Relaxed structures from a DFT study of In on Hf's site near the interface of amorphous HfO2 on amorphous InGa3Zn2O8

They can include metastable forms and reference structures, such as a clean host or a free molecule. Learned potentials proposed many of the starting structures, and made any amorphous part.

A periodic cell (Ga60Hf79In21O320Zn40, charge -1), relaxed in HSE06:
520
Lattice="11 11 0 -11 11 0 0 0 25.96" pbc="T T T"
O 8.225 12.357 0.004
Ga 0.847 4.859 0.16
Ga 0.885 15.9 0.16
O 0.672 1.341 0.383
O 5.768 8.839 0.373
O 0.653 12.307 0.406
Ga -9.246 9.285 0.495
Ga 1.729 9.405 0.544
O 0.609 18.868 0.598
O 4.497 5.737 0.726
O -6.728 10.983 0.657
O 4.139 11.075 0.653
O 4.443 16.747 0.719
O -0.891 16.78 0.832
O -0.719 5.862 0.911
O 0.321 8.203 0.926
O 3.259 8.388 0.879
O -7.578 8.458 0.9
Zn -6.241 12.873 1.005
Zn 4.751 12.914 0.995
In -1.246 2.465 1.112
In -1.234 13.385 1.134
O -3.269 9.93 1.278
O 7.822 9.853 1.382
O 1.804 5.528 1.645
Zn 7.169 7.918 1.628
O -3.851 5.848 1.681
Zn -3.699 11.809 1.694
Zn 7.337 11.798 1.691
O 1.724 16.496 1.702
Zn -3.973 7.957 1.751
O -3.792 16.88 1.763
In -1.223 9.735 1.869
Ga 4.648 9.687 1.875
O -9.981 10.309 1.909
In -1.138 20.855 1.852
O 1.068 10.378 1.999
Ga -6.542 9.753 2.081
Ga -9.601 12.273 2.129
O -4.802 13.594 2.147
O 6.165 13.689 2.131
Zn -5.284 15.58 2.067
Zn 5.634 15.623 2.051
Ga 1.44 12.269 2.153
O -7.86 13.011 2.182
O 3.154 13.058 2.219
Ga 0.302 17.851 2.226
Ga 0.491 6.788 2.259
O 0.577 3.024 2.377
O -2.066 7.725 2.384
O 0.566 13.939 2.437
In 3.336 17.78 2.424
O -1.521 18.782 2.43
Ga -2.144 5.656 2.548
In 3.449 6.753 2.491
O -1.66 11.801 2.472
O 9.358 11.887 2.488
O -2.094 3.764 2.552
O -2.157 14.626 2.56
Ga -2.099 16.484 2.555
Zn 2.598 3.833 2.68
Zn 2.6 14.863 2.691
O -5.841 8.053 2.848
O 5.19 7.981 2.872
O 5.862 11.048 2.877
O -5.239 11.019 2.972
O 1.598 18.859 3.109
O 1.711 7.835 3.155
O 4.207 4.867 3.358
O 3.49 10.108 3.351
O 4.179 15.967 3.363
O -0.423 5.801 3.533
O -7.693 10.155 3.466
O -0.41 16.652 3.494
Zn 4.095 11.952 3.647
Zn -3.49 13.78 3.646
Zn 7.493 13.938 3.558
Ga -9.532 9.651 3.743
Ga 1.698 9.651 3.698
Zn -6.967 11.992 3.697
Ga 0.127 4.072 3.86
Ga 0.199 14.998 3.918
O -0.854 9.624 4.019
O 1.212 11.683 4.11
O -9.828 11.761 4.055
O -0.685 20.722 4.077
O -2.834 6.028 4.331
O -2.781 17.063 4.295
Ga 6.778 10.624 4.394
In -2.038 7.954 4.53
Ga -4.279 10.625 4.467
In -0.906 11.738 4.496
In 10.081 11.835 4.522
In -1.895 18.966 4.498
O 1.865 4.226 4.55
O 7.136 8.862 4.617
O 1.916 15.21 4.607
Ga -5.637 7.846 4.696
Ga 5.485 7.861 4.678
O -3.989 8.856 4.711
O 3.418 6.82 4.904
O -2.995 11.948 4.93
O 8.019 11.94 4.944
O 3.408 17.92 4.881
O -0.765 2.978 5.038
O -0.729 13.895 5.056
O -4.388 14.569 5.104
O 6.59 14.558 5.092
Ga 3.428 4.993 5.154
Ga 3.453 16.073 5.159
O 3.731 12.871 5.258
O -7.304 12.953 5.272
Ga -3.763 16.197 5.537
Ga -3.819 5.184 5.574
O 1.648 9.277 5.551
O 1.608 20.317 5.604
O -5.164 6.411 5.713
O 5.906 6.429 5.702
O 5.864 11.158 5.909
O -5.141 11.228 5.976
In -9.091 12.262 6.01
In 1.925 12.254 6.009
Ga 2.754 7.972 6.125
Zn 5.051 13.892 6.145
Zn -5.92 13.897 6.169
Ga 2.731 19.031 6.156
O 4.569 8.654 6.306
O -6.457 8.681 6.354
O -1.289 7.898 6.468
O -1.252 18.889 6.463
O -0.175 0.369 6.588
Zn 0.019 9.309 6.621
O -0.201 11.299 6.559
Ga 7.384 12.036 6.727
Zn -0.011 20.359 6.676
Ga -0.535 3.418 6.801
O 4.068 4.504 6.835
Ga -3.554 12.083 6.758
Ga -0.547 14.359 6.816
O 4.058 15.509 6.831
Ga 4.722 10.345 7.066
Ga -6.269 10.37 7.11
O 1.091 2.691 7.291
O -3.07 5.19 7.282
O -0.461 5.161 7.296
O 1.06 13.605 7.332
O -0.457 16.108 7.297
O -3.051 16.181 7.268
Zn -5.355 7.24 7.409
Zn 5.652 7.218 7.396
O -7.974 11.015 7.39
O 3.024 10.99 7.379
O 6.315 13.288 7.548
O -1.882 2.367 7.596
Ga -1.872 6.6 7.623
O -4.676 13.304 7.575
O -1.913 13.299 7.582
Ga -1.871 17.598 7.614
O 2.036 7.428 7.723
O 2.039 18.401 7.727
O -2.706 10.741 7.785
O 8.304 10.765 7.769
O -3.616 7.638 8.237
O 7.396 7.643 8.214
Ga -1.087 11.604 8.196
Ga 9.883 11.691 8.192
Zn 0.924 5.893 8.298
Zn 0.925 16.866 8.282
O -5.233 10.383 8.609
O 5.776 10.398 8.556
In -3.314 3.591 8.664
O 0.401 9.801 8.657
In -3.307 14.594 8.67
O 0.42 20.781 8.66
Ga 4.217 4.66 8.762
Ga 7.437 9.413 8.827
Ga 4.213 15.661 8.766
O -6.461 6.644 8.889
O 4.546 6.647 8.879
Ga -3.562 9.405 8.856
Ga -8.803 10.334 8.893
Ga 2.195 10.328 8.889
Zn 1.781 2.656 9.011
Zn 1.786 13.64 9.035
O -0.803 6.893 9.222
Zn -5.526 12.527 9.185
Zn 5.463 12.52 9.167
O -7.224 13.875 9.166
O 3.779 13.87 9.164
O -0.801 17.876 9.208
Ga 2.853 7.383 9.452
Ga 2.843 18.377 9.46
O 2.375 5.465 9.612
O -7.555 9.168 9.588
O 3.458 9.169 9.568
O -4.98 15.63 9.553
O 6.019 15.629 9.557
O 2.366 16.451 9.613
Ga -0.274 8.684 10.009
O -9.055 11.779 9.957
O 1.966 11.759 9.98
O -1.099 11.972 10.026
O 9.888 11.989 10.026
Ga -0.279 19.676 9.999
O -2.052 9.31 10.127
O 8.944 9.313 10.097
O -3.824 13.052 10.099
O 7.165 13.061 10.086
In -4.678 6.639 10.182
In 6.323 6.638 10.176
O -2.13 4.16 10.447
O -2.137 15.151 10.44
O -4.576 8.834 10.486
O 6.414 8.842 10.457
O 1.343 7.835 10.611
O 1.326 18.815 10.611
O 1.125 3.154 10.747
Ga -1.446 5.868 10.688
Ga -6.143 9.88 10.675
Ga 4.848 9.878 10.669
Ga -1.448 16.856 10.676
O -6.178 11.7 10.772
O 4.829 11.694 10.767
O 1.126 14.133 10.769
Ga -2.686 11.939 11.017
Ga 8.301 11.959 11.016
Zn -10.527 11.442 11.11
Zn 0.48 11.444 11.125
O -2.856 17.856 11.147
O -2.86 6.853 11.174
In -7.692 12.995 11.199
In 3.32 12.989 11.219
Ga 1.847 4.795 11.415
Ga 1.838 15.791 11.417
Zn 7.236 14.501 11.547
Ga 7.947 8.825 11.643
Zn -3.755 14.478 11.557
O 3.538 4.011 11.722
O -0.016 5.338 11.697
Ga -3.047 8.808 11.678
O 3.533 15.011 11.713
O -0.042 16.301 11.706
O 0.078 20.596 11.849
O -5.917 6.677 11.858
O 5.092 6.66 11.858
O 0.097 9.602 11.866
In -0.718 3.17 12.039
In -0.719 14.149 12.062
O -3.294 10.69 12.214
O 7.707 10.698 12.202
O -6.479 9.374 12.391
O 4.489 9.357 12.373
Ga 4.736 5.053 12.544
Ga 1.143 8.041 12.502
O -2.626 13.107 12.504
O 8.349 13.123 12.503
Ga 4.719 16.069 12.533
Ga 1.122 19.032 12.496
O -0.02 1.311 12.779
O 2.122 6.329 12.843
O -0.003 12.287 12.813
O 2.1 17.319 12.827
O -8.194 11.937 12.902
O 2.834 11.967 12.954
O -4.75 15.128 12.985
O 6.237 15.15 12.971
Zn -5.304 8.058 13.185
Zn 5.683 8.058 13.168
O 1.271 3.718 13.327
O 7.582 8.249 13.315
O 1.274 14.711 13.337
O -0.395 7.409 13.422
O -3.397 8.246 13.366
O -0.419 18.381 13.401
Zn -0.59 10.429 13.48
Zn 10.397 10.455 13.451
Zn -7.558 10.219 13.629
Zn 3.474 10.231 13.641
O -1.296 4.23 13.815
Hf 0.269 5.522 13.883
O -1.284 15.181 13.868
Hf 0.256 16.506 13.89
Hf 1.56 1.916 14.094
O 2.109 8.625 14.077
Hf -3.572 11.801 14.099
Hf 7.429 11.832 14.092
Hf 1.547 12.933 14.121
O 2.088 19.626 14.055
O 4.343 5.254 14.398
O 4.313 16.265 14.38
Zn -2.068 7.476 14.531
Zn -2.088 18.466 14.458
Hf 3.19 6.924 14.722
O -2.045 10.699 14.735
O 8.958 10.723 14.724
O -5.258 13.03 14.728
O 5.727 13.059 14.701
Hf 3.175 17.949 14.716
O -6.075 7.946 14.967
O 4.92 7.972 14.956
O -10.388 10.895 14.997
Hf 5.768 15.051 15.038
O 0.568 10.852 15.087
Hf -5.206 15.022 15.054
O -4.848 10.617 15.274
O 6.123 10.649 15.25
O 8.461 13.168 15.344
O 1.675 5.673 15.387
O -2.543 13.134 15.364
O 1.685 16.661 15.365
O -7.678 10.569 15.53
O 3.334 10.586 15.541
O -7.974 13.403 15.484
O 2.988 13.438 15.527
O -3.652 5.091 15.615
O -0.898 5.957 15.636
O -3.618 16.044 15.645
O -0.893 16.92 15.644
O 0.375 2.282 15.719
O 0.341 13.273 15.745
Hf -1.844 4.109 15.826
Hf -1.802 15.058 15.888
O 7.951 7.985 16.042
Hf -1.056 11.872 16.125
Hf 9.971 11.907 16.095
Hf -6.378 11.973 16.126
Hf 4.597 12.036 16.104
O -3.018 7.914 16.158
Hf -9.456 9.514 16.17
Hf 1.594 9.463 16.154
Hf -4.824 8.852 16.433
Hf 6.163 8.898 16.407
O 2.721 7.682 16.604
O 2.692 18.704 16.595
O 0.02 19.104 16.62
O 0.014 8.131 16.727
O 5.417 14.935 17.017
O -5.558 14.977 17.044
Hf 1.851 3.019 17.124
O -0.043 4.114 17.094
Hf 0.684 6.207 17.106
O -0.026 15.126 17.142
Hf 0.717 17.22 17.069
Hf 1.811 14.006 17.183
O 10.302 10.393 17.376
O 5.485 7.185 17.517
O -0.913 10.409 17.523
O -5.507 7.188 17.553
O -5.003 12.217 17.613
O 5.918 12.203 17.613
Hf -1.833 19.574 17.586
O -2.559 4.227 17.731
Hf -4.146 5.609 17.809
Hf -1.858 8.498 17.764
O 7.568 9.819 17.812
O -2.53 15.34 17.821
Hf -4.156 16.641 17.798
O -1.481 1.732 17.916
O -6.05 9.731 17.902
O -3.514 9.671 17.921
O -8.793 10.091 17.904
O 2.195 10.076 17.889
O -7.441 12.911 17.87
O -1.457 12.906 17.89
O 3.487 12.897 17.906
O 2.187 4.844 18.011
O 4.997 9.672 17.97
O 2.202 15.851 18.013
Hf -7.324 8.117 18.432
Hf 3.691 8.063 18.443
O 1.127 1.794 18.492
O 1.048 12.726 18.547
O -2.773 17.989 18.522
O -2.752 6.816 18.677
Hf -5.673 13.838 18.803
Hf 5.268 13.837 18.803
Hf -0.94 3.551 18.913
O -0.242 5.735 18.93
O -0.205 16.801 18.886
O 1.656 7.49 18.993
Hf -0.948 14.734 19.004
O 1.652 18.569 18.987
Hf -4.561 10.942 19.219
Hf 6.398 10.925 19.217
Hf -0.897 11.489 19.246
Hf 10.057 11.228 19.264
Hf -8.284 11.535 19.294
Hf 2.672 11.487 19.32
O 6.066 15.762 19.419
O -0.843 19.79 19.416
O -4.865 15.773 19.451
O -0.875 8.379 19.559
O 3.839 6.421 19.656
O 3.821 17.479 19.671
O -4.035 13.125 19.814
O 6.892 13.097 19.809
Hf 1.756 5.59 19.927
Hf 1.769 16.674 19.922
O -6.324 11.942 19.971
O 4.623 11.919 19.988
O -7.721 9.433 20.103
O 3.259 9.411 20.088
O -2.598 10.813 20.105
O 0.774 10.757 20.155
O 8.298 10.808 20.168
O -10.156 10.859 20.192
In -1.539 17.701 20.24
O 0.732 3.847 20.31
O -2.118 4.445 20.294
O 0.785 14.901 20.302
O -1.06 1.95 20.409
Hf -1.547 6.45 20.446
O 4.197 14.436 20.442
Hf 0.939 8.751 20.514
O -1.118 13.123 20.491
O -6.752 14.431 20.451
Hf 0.995 19.83 20.529
O -2.009 15.619 20.555
O -4.836 9.748 20.913
O 6.134 9.687 20.904
O -8.567 12.623 21.116
O 2.36 12.584 21.138
Hf 4.723 5.31 21.169
Hf 4.709 16.334 21.178
O 0.394 6.752 21.285
O -2.927 7.665 21.326
Hf -3.397 14.317 21.306
Hf 7.548 14.264 21.303
O 0.409 17.862 21.257
Hf 0.591 2.2 21.496
O -2.829 18.653 21.487
Hf 0.583 13.323 21.558
O 2.657 5.572 21.739
O 2.637 16.618 21.741
Hf -2.873 9.62 21.785
Hf 8.107 9.631 21.838
Hf -6.609 9.06 21.873
Hf 4.349 9.078 21.854
O -0.7 9.43 21.938
O -0.729 20.583 21.876
O -4.398 4.916 21.979
O -5.716 7.186 22.01
O 5.215 7.181 21.991
Hf -6.756 13.02 22.033
Hf 4.203 13.01 22.006
O -4.342 15.974 22.012
O 2.262 8.423 22.122
O 2.288 19.485 22.169
O -1.902 5.688 22.502
O -6.723 10.98 22.534
O 4.271 10.969 22.529
O 6.204 13.132 22.541
O -4.751 13.195 22.539
O -2.313 2.747 22.896
O -6.729 15.007 22.934
O 4.208 14.973 22.889
Hf -3.954 17.77 22.947
Hf -3.783 6.69 22.953
O -2.332 13.904 22.988
O 0.475 3.424 23.092
Hf 1.625 6.759 23.066
Hf 1.599 17.793 23.072
O 0.472 0.925 23.228
O 0.412 11.95 23.235
O 0.511 14.468 23.158
O -3.851 8.74 23.439
O -2.319 10.752 23.442
O 7 8.753 23.484
O 8.669 10.647 23.559
Hf -0.317 10.142 23.736
Hf -0.287 21.141 23.75
Hf -1.319 4.292 23.803
O -2.113 17.121 23.761
O 0.204 19.17 23.86
O 0.388 8.203 24.011
O -6.729 8.929 24.012
O 4.199 8.907 23.999
O -7.82 12.71 24.022
O 3.192 12.692 24.014
Hf -1.292 15.297 24.017
O 3.093 6.362 24.417
Hf 7.084 13.16 24.44
O 3.104 17.366 24.377
O 0.287 5.776 24.473
O -5.216 5.963 24.478
Hf -3.917 13.255 24.47
O 0.352 16.762 24.507
O 5.847 6.101 24.559
Hf -7.071 10.853 24.565
Hf 3.976 10.851 24.578
Hf 1.281 2.179 24.66
O -2.587 6.715 24.748
O -4.918 11.348 24.709
Hf 1.31 13.128 24.695
Hf 4.132 4.512 24.829
O 6.132 11.256 24.779
Hf 4.126 15.488 24.771
O -9.088 10.259 24.921
O 1.884 10.333 24.939
O -2.964 3.94 24.98
Hf -3.495 9.951 25.107
Hf 7.577 9.782 25.214
O -2.952 14.959 25.203
Hf -0.959 18.343 25.324
Hf -0.829 7.353 25.373
Hf -6.389 7.45 25.357
Hf 4.535 7.504 25.407
O -1.421 9.411 25.423
O -5.599 14.03 25.432
O 5.418 14.006 25.379
O -0.323 3.487 25.512
O 2.326 3.836 25.456
O 2.336 14.806 25.482
O -0.289 14.45 25.572
O -1.214 20.558 25.558
O -2.942 18.642 25.699
Zn -3.757 5.475 25.782
Zn -3.614 16.666 25.793
O -4.759 8.425 25.95
O -2.775 12.299 25.882
